Formula  Method  Remark  Electron barrier [eV]  Hole barrier [eV]
Fm$\bar{3}$m gold (111) on top of Fm$\bar{3}$m potassium oxide (111)  r²SCAN+rVV10 with HSE06 band edges  this method failed a lab check: a barrier's change between two metals on one substrate  2.57  0.644